DFT results

r²SCAN predicts that V2Ru3Ir (P2/m) has a net magnetic moment of 0.00 μB/atom.
r²SCAN predicts that MnCo2Zn (P4/mmm) has a bulk modulus of 145 GPa.
r²SCAN predicts that Y2Si9B36C (Cm) has a band centre from the valence band top (filled shells, C 2p) of -3.52 eV.
r²SCAN gives Y2Co2GeSiC (Cm) a mean Bader basin volume (Y) of 14.7 Å³, a mean Bader basin volume (Co) of 13.6 Å³, a mean Bader basin volume (Ge) of 20.9 Å³, a mean Bader basin volume (Si) of 19.2 Å³ and a mean Bader basin volume (C) of 13.0 Å³.